Computed values

When RaH2 [Fm-3m] is calculated with HSE06 (remark: or more), the HSE06 minimum direct VB1–VB2 splitting near the VBM is 3.00 eV.